DFT results

reaction NH3* → NH2* + H* on Ru(0001) precovered with 2.9 tmm per nm², 1.02 nm² cell, tmm: trimethylenemethane
functional: rev-vdW-DF2
remark: this method missed its lab check on clean surfaces' barriers
activation barrier from the adsorbed reactant: 1.04 eV
reverse activation barrier from the separately adsorbed products: 1.43 eV
energy of the transition state relative to the gas-phase reactant: 0.76 eV
energy of the transition state less that on the clean surface, both relative to the gas: 0.73 eV